Pb2(CN2)Cl2 (space group C2/m); DFT-r2SCAN; electron density-of-states effective mass 0.86 m_e; conduction band effective density of states Nc at 300 K 2e+19 cm⁻³; energy separation between the two lowest conduction bands 0.84 eV; valence-band hole effective mass 0.70 m_e; hole DOS effective mass 0.94 m_e; Nv at 300 K 2.3e+19 cm⁻³
Ca5Al2 (space group R-3m); DFT-r2SCAN; cell volume per atom 32 Å^3/atom
Y2HfPt3Si4 (space group P-4m2); DFT-r2SCAN; DOS at EF with SOC 0.33 per eV per atom; SOC-corrected cohesive energy 5.90 eV per atom
Ag2GaAl (space group C2/c); DFT-r2SCAN (remark: metallic, and in good metals electrons carry most of the heat); bulk modulus divided by modulus of rigidity 2.52; longitudinal wave velocity 4.26 km/s; transverse acoustic velocity 2.17 km/s; mean sound speed 2.43 km/s; characteristic Debye temperature Θ 283 K; κph,min 0.73 W m-1 K-1
La4SiBiSe2 (space group P2/m); r²SCAN+rVV10; 5d-projected electron count per La site in the occupied bands 2.0; centroid of the occupied La 5d PDOS (EF = 0) -2.61 eV; 4f-projected electron count per La site in the occupied bands 0.2; centroid of the occupied La 4f PDOS (EF = 0) -1.92 eV; 3p-projected electron count per Si site in the occupied bands 3.1; centroid of the occupied Si 3p PDOS (EF = 0) -1.27 eV
La2GeP (space group Cmcm); r²SCAN+rVV10; 5d-projected electron count per La site in the occupied bands 2.1; 4f-projected electron count per La site in the occupied bands 0.1; centroid of the occupied La 4f PDOS (EF = 0) -1.94 eV; 4s-projected electron count per Ge site in the occupied bands 1.4; centroid of the occupied Ge 4s PDOS (EF = 0) -8.31 eV; 4p-projected electron count per Ge site in the occupied bands 2.7
Zr7Ta (space group Fm-3m); DFT-r2SCAN; interstitial electron count per f.u. 0.14
AgSb2Se4 (space group C2/m); r²SCAN+rVV10; mean Bader atomic volume of silver 18.9 Å3; mean Bader atomic volume of antimony 21.1 Å3; mean Bader atomic volume of selenium 29.7 Å3